First-principles data

compound & space group & method & remark & result \\
\hline
NaNp$_{5}$S$_{8}$ & I-4 & r2SCAN shifted to the HSE06 gap & - & calculated absorption onset energy minus bandgap 0.05 eV; photon energy at which the direct absorption coefficient reaches 10 μm⁻¹ 2.11 eV; optical absorption coefficient for vertical transitions at a wavelength of 589 nm 9.5 per μm; limiting efficiency of a 0.5-micrometre-thick solar cell based on the direct absorption spectrum 23.1 % \\
Ba$_{3}$Bi$_{2}$MgO$_{9}$ & P-3m1 & DFT-r2SCAN & - & lightness (L*) 46; color coordinate a* 1; b* value 2; C* (CIELAB color) 2 \\
La2Au3Zn4Sn & P-4m2 & DFT-r2SCAN & - & Zn 3d electron count per atom (filled states) 10; occupied Zn 3d band center relative to the Fermi level -7.47 eV; Sn 5s electron count per atom (filled states) 1.6; occupied Sn 5s band center relative to the Fermi level -7.64 eV; Sn 5p electron count per atom (filled states) 3.4; occupied Sn 5p band center relative to the Fermi level -3.08 eV \\
BiCuSnSe$_{3}$ & P2$_{1}$/m & r2SCAN shifted to the HSE06 gap with spin–orbit coupling & - & principal refractive index at 589 nm (axis close to the bc-plane normal) 4.22; n$_{b}$(589 nm) 4.70; n at 589 nm along the indicatrix axis 7° from the crystallographic c axis 4.43 \\
MgRuPdSn & F-43m & DFT-r2SCAN & - & elastic stiffness C11 192 GPa; elastic stiffness C12 133 GPa; elastic stiffness C44 91.5 GPa \\
Na$_{4}$ZnO$_{3}$ & Cc & DFT-HSE06 & - & calculated band gap E$_{g}$ 2.79 eV \\
Hf$_{2}$Nb$_{2}$Rh & I4/mmm & DFT-r2SCAN & - & imaginary part of the interband dielectric function at 0.5 eV 86; imaginary part of the interband dielectric function at 0.75 eV 63; imaginary part of the interband dielectric function at 1 eV 49; imaginary part of the interband dielectric function at 1.25 eV 39; imaginary part of the interband dielectric function at 1.5 eV 28; imaginary part of the interband dielectric function at 2 eV 23 \\
CaHfZn$_{2}$ & P4/mmm & DFT-r2SCAN & metallic, and in good metals electrons carry most of the heat & bulk/shear modulus ratio 1.74; longitudinal sound velocity 4.18 km/s; transverse speed of sound 2.38 km/s; Debye sound velocity v$_{D}$ 2.65 km/s; Debye temperature 289 K; minimum lattice thermal conductivity 0.67 W/(m K) \\
HoRu2Ge2 & I4/mmm & DFT-r2SCAN & - & unscreened plasma energy of the conduction electrons 4.37 eV; smallest principal value of unscreened ħω_p 3.81 eV; lowest plasmon frequency 15.61 eV; solar absorptance α$_{s}$ (opaque) 50 %; luminous transmittance of a 10 nm thick film 30 %; hyperbolic bandwidth 0.00 eV \\
Ra$_{3}$IrO$_{6}$ & C2/m & DFT-r2SCAN & - & electron density-of-states effective mass 1.8 m_e; effective conduction band density of states (300 K) 6.1e+19 cm⁻³; energy difference from the first conduction band to the next with the same spin 0.24 eV; valence-band hole effective mass 3.6 m_e; m$_{h}$* (DOS) 5.1 m_e; valence band effective density of states N$_{v}$ at 300 K 2.9e+20 cm⁻³ \\
CsCuPuSe$_{3}$ & Cmcm & r2SCAN+rVV10 & - & electron density-of-states effective mass 7.4 m_e; effective conduction band density of states (300 K) 5e+20 cm⁻³; energy difference from the first conduction band to the next with the same spin 0.00 eV; valence-band hole effective mass 2.5 m_e; m$_{h}$* (DOS) 3.9 m_e; valence band effective density of states N$_{v}$ at 300 K 1.9e+20 cm⁻³ \\
LaY5Mg6 & Cmmm & DFT-r2SCAN & - & elastic stiffness C11 88.3 GPa; elastic stiffness C12 0.6 GPa; elastic stiffness C13 33.8 GPa; elastic stiffness C22 81.5 GPa; elastic stiffness C23 35.9 GPa; elastic stiffness C33 54.1 GPa \\